We ran vdW-DF-cx on a (001)-oriented surface of Ni<sub>3</sub>Al<sub>4</sub> (C2/m) (13.6 Å thin film) and found that its E<sub>vac</sub> − E<sub>F</sub> is 4.23 eV. When a C-on-Ge substitution (site 3 of 4) in SiGe (Pmm2) (1 in every 12 substituted) is calculated with DFT-LDA, the cell length a is 3.838 Å, the length of lattice vector b is 11.48 Å, the c-axis lattice parameter is 5.370 Å, the average distance from the dopant site to its 4 nearest neighbors is 2.014 Å and the relative change in volume per atom is -5.127 %. We ran MACE-MPA-0 (machine-learned potential) on a Bi-on-Te substitution in InGaSeTe (R3m) (1 in every 7 substituted) (remark: doubtful: it includes the strain energy of another functional's geometry) and found that its substitution energy is 1.36 eV. When a (11-20)-oriented surface of SrSnSe<sub>2</sub> (R-3m) (4.4 Å thin film) is calculated with HSE06@PBE, the computed min. direct gap is 2.686 eV.